r2SCAN run on Co5Rh2 (C2/c) finished: electronic DOS at the Fermi energy = 0.81 per eV per atom
r2SCAN run on orthorhombic Ca3Rh2Zn3 (Pnma) finished: electronic DOS at the Fermi energy = 0.47 per eV per atom
r2SCAN run on orthorhombic Co5RhPt6 (Immm) finished: electronic DOS at the Fermi energy = 0.50 per eV per atom
r2SCAN run on tetragonal V2MnPd9 (P4/mmm) finished: electronic DOS at the Fermi energy = 0.71 per eV per atom
r2SCAN run on orthorhombic La3Tl5 (Cmcm) finished: electronic DOS at the Fermi energy = 0.60 per eV per atom
r2SCAN run on tetragonal CrPd14Ge (P4/mmm) finished: electronic DOS at the Fermi energy = 1.25 per eV per atom
r2SCAN+U run on rhombohedral Ni2MnRhO6 (R3) finished: electronic DOS at the Fermi energy = 0.42 per eV per atom
r2SCAN run on Ir4SiP (P4/mmm) finished: electronic DOS at the Fermi energy = 0.59 per eV per atom
r2SCAN+rVV10 run on monoclinic Pd2IrTe6 (C2/m) finished: electronic DOS at the Fermi energy = 0.40 per eV per atom
r2SCAN run on ZrCoPdZn (F-43m) finished: electronic DOS at the Fermi energy = 0.37 per eV per atom
r2SCAN run on monoclinic Mg2NiGa6 (C2/m) finished: electronic DOS at the Fermi energy = 0.32 per eV per atom
r2SCAN run on hexagonal TiCoSi (P-62m) finished: electronic DOS at the Fermi energy = 0.28 per eV per atom
r2SCAN run on monoclinic YMn9Fe3 (C2/m) finished: electronic DOS at the Fermi energy = 0.63 per eV per atom
r2SCAN run on Ti2Co5ZnB2 (P4/mbm) finished: electronic DOS at the Fermi energy = 0.30 per eV per atom
r2SCAN run on tetragonal MgAl2 (I41/amd) finished: electronic DOS at the Fermi energy = 0.39 per eV per atom
r2SCAN run on monoclinic Sc2Pt3Cu4 (C2/m) finished: electronic DOS at the Fermi energy = 0.43 per eV per atom
r2SCAN run on Ca5Ag2Sn (I4/mcm) finished: electronic DOS at the Fermi energy = 0.45 per eV per atom
r2SCAN run on V2RhPd (P4/mmm) finished: electronic DOS at the Fermi energy = 0.81 per eV per atom
r2SCAN run on hexagonal GdZnTl (P63/mmc) finished: electronic DOS at the Fermi energy = 0.44 per eV per atom
r2SCAN run on orthorhombic WNi2RhPt2 (Pmc21) finished: electronic DOS at the Fermi energy = 0.83 per eV per atom
r2SCAN run on tetragonal HfPd6Ga (P4/mmm) finished: electronic DOS at the Fermi energy = 0.31 per eV per atom
r2SCAN run on orthorhombic PdInGa2 (Cmcm) finished: electronic DOS at the Fermi energy = 0.25 per eV per atom
r2SCAN run on tetragonal TaFeCo2 (P4/mmm) finished: electronic DOS at the Fermi energy = 0.62 per eV per atom
r2SCAN run on cubic Sr3Pd20Ge6 (Fm-3m) finished: electronic DOS at the Fermi energy = 0.36 per eV per atom
r2SCAN run on tetragonal BaMnAgAs2 (I-4m2) finished: electronic DOS at the Fermi energy = 0.26 per eV per atom
r2SCAN run on orthorhombic Sc3Mg (Immm) finished: electronic DOS at the Fermi energy = 0.94 per eV per atom
r2SCAN run on fcc terbium(III) hydride finished: electronic DOS at the Fermi energy = 0.061 per eV per atom
r2SCAN run on rhombohedral Rh3B2 (R-3c) finished: electronic DOS at the Fermi energy = 0.39 per eV per atom
r2SCAN run on orthorhombic ErOsB2 (Pnma) finished: electronic DOS at the Fermi energy = 0.35 per eV per atom
r2SCAN run on tetragonal GeSi2P4 (P-42m) finished: electronic DOS at the Fermi energy = 0.009 per eV per atom
r2SCAN run on monoclinic AuSi (C2/m) finished: electronic DOS at the Fermi energy = 0.16 per eV per atom
r2SCAN run on Ba3Au4Ge2 (C2/m) finished: electronic DOS at the Fermi energy = 0.54 per eV per atom